First-principles data

amorphous HfO2 with 6.7 OH per nm², reaction [C6H4FN]H* + Hf(NMe2)4 → [C6H4FN]Hf(NMe2)3* + HNMe2 (Hf(NMe2)4 = tetrakis(dimethylamido)hafnium) at a full inhibitor layer of FC6H4NH2 (bound by FC6H4NH2 + OH* → C6H5NF* + H2O; 3.3 per nm²), 1.19 nm² cell | r2SCAN+rVV10 (remark: an unconfirmed saddle; one patch of a glass that a learned potential made; other bonds change too) | atoms-in-molecules (AIM) charge of the reacting H atom at the transition state 0.48 e | atoms-in-molecules (AIM) charge of the reacting Hf atom at the transition state 2.39 e
bare TiN(100) surface, hydridodimethylaluminium adsorbed on a full inhibitor layer of butanethiol (bound by BuSH → C4H9S* + ½ H2; 5.6 per nm²), slab cell with a surface area of 1.78 nm² | optB88-vdW//r2SCAN+rVV10 (remark: not checked against measurements; its electronic state is in doubt; the reference layer relaxed to a lower form) | molecular adsorption energy, E(surface + molecule) − E(surface) − E(molecule) -0.44 eV